First-principles data

Compound & Case & Functional & Remark & Result \\
\hline
zinc-blende boron arsenide & diffusion of the Zr_B-V_B complex, path: the lowest for long-range travel, charge -2 & HSE06 & a rival form or path lies close; not checked against measurements & volume of migration, defined as +∂E_m/∂p -0.8 Å3; biaxial strain sensitivity of the activation energy for migration, (001) plane, tension positive, signed minimum over orientations -197 meV/%; maximum ∂E_m/∂ε_biax over orientations, (001) plane, tensile strain positive 154 meV/%; minimum strain derivative of the migration barrier over orientations, uniaxial stress along [110] (tensile strain positive) -186 meV/%; (∂E_m/∂ε)_max over orientations, uniaxial stress along [110], tension positive 145 meV/% \\
rhombohedral lanthanum aluminate & interstitial Si (Si_i) diffusion, path: the lowest for long-range travel, charge 0 & PBEsol & rough, as the host's stress is far from linear; depends on the cell's size; a rival form or path lies close; not checked against measurements & volume of migration, defined as +∂E_m/∂p 13.9 Å3; ∂E_m/∂ε_biax in the (001) plane, tensile strain positive -311 meV/%; minimum strain derivative of the migration barrier over orientations, uniaxial stress along [100] (tensile strain positive) -267 meV/%; (∂E_m/∂ε)_max over orientations, uniaxial stress along [100], tension positive 143 meV/% \\